First-principles data

Within DFT-PBE, LaCoO3 (space group Imma) ((010)-plane biaxial strain: -4.5%) is found to have a density of states within about 0.2 eV of the Fermi level of 0.477 states/eV per atom, a spin polarisation near the Fermi level of -49.08 % and a largest spin moment on one atom of 0.582 μB. ZrTi5C2N2 (space group C2) was studied in vdW-DF2, where its density of states within about 0.2 eV of the Fermi level equals 0.873 states/eV per atom. Within DFT-PBE, Sn3Sb2 (space group Pn-3m) (on the lattice of Zn3Sb2) (remark: doubtful: the k-mesh, or the interpolation on it, may be too coarse) is found to have a density of states within about 0.2 eV of the Fermi level of 0.507 states/eV per atom. C40 VSi2 (space group P6222) ((0001)-plane biaxial strain: +1%) was studied in DFT-PBE, where its density of states within about 0.2 eV of the Fermi level equals 0.573 states/eV per atom. Within DFT-r2SCAN, TaInS2 (space group P-6m2) is found to have a density of states within about 0.2 eV of the Fermi level of 0.308 states/eV per atom and a mean Fermi velocity of 5.308 10⁵ m/s. CdGa2PbO6 (space group P-3m1) (in the unit cell of CdGa2SnO6) was studied in PBE+D3(BJ), where its density of states within about 0.2 eV of the Fermi level equals 0.211 states/eV per atom. NbSe2 (space group R-3m) was studied in PBE+D3(BJ), where its density of states within about 0.2 eV of the Fermi level equals 0.592 states/eV per atom and its mean Fermi velocity equals 4.739 10⁵ m/s. NiCdSb3 (space group I4mm) was studied in DFT-PBE (remark: doubtful), where its density of states within about 0.2 eV of the Fermi level equals 0.605 states/eV per atom.